DFT (PBEsol) predicts that Co₂NbRh [P4/mmm] has a lattice constant a of 3.699 Å, a c lattice constant of 3.644 Å, a density of 10.45 g cm⁻³ and an average nearest-neighbour interatomic distance of 2.596 Å.